Calculated properties

Crystal & Case & Functional & Remark & Isotropic component of the ⁶⁹Ga hyperfine coupling tensor [MHz] & Smallest-magnitude principal value of the ⁶⁹Ga hyperfine tensor [MHz] & Gallium-69 principal hyperfine parameter A of intermediate magnitude [MHz] & ⁶⁹Ga HFC tensor principal value of greatest magnitude [MHz] \\
\hline
Ga-Zn-O in the amorphous phase (Ga:Zn at. ratio 5:1) & Ga atom (neighbours O at 1.87, 1.88 and 1.91 Å; nearest metal Zn at 2.96 Å; 1.92 Å from the defect) with the most spin in its sphere at an O vacancy holding one H (charge 0; as H on metal; the missing O was bonded to 2 Ga and 2 Zn; nearest metals Zn at 1.8 Å, Ga at 1.9 Å, Ga at 2.0 Å, Zn at 2.2 Å and Ga at 3.3 Å) & LAK on r2SCAN geometries & not checked against measurements; a learned potential made the glass; it may ionize in a larger cell; the isotropic part lacks core polarization; this form is never the stable one in HSE06 & 4075 & 3998 & 4000 & 4227 \\